Formula  Symmetry  System  Theory  E_vac − E_CBM [eV]
CrSiTe3  R-3  2D form, 2L  rVV10  4.61
InI (001)  Cmcm  7.0 Å slab  HSE06@PBE  3.17
zinc-blende Si0.5Ge0.5 (110)  -  film thickness: 7.9 Å, termination: H  HSE06@PBE  3.06
BiGaTa2Se8  P2  sheet, 2 layers  optB88-vdW  5.07
ordered GeS0.5Se0.5  -  2D form  LDA  3.54
rock-salt SrS (110)  -  8.5 Å slab  PBEsol  1.94
ScYN2 (110)  P4/mmm  11.7 Å slab  r2SCAN  2.91
ordered Cd0.5Zn0.5S (11-20)  R3m  7.9 Å slab  PBEsol  4.07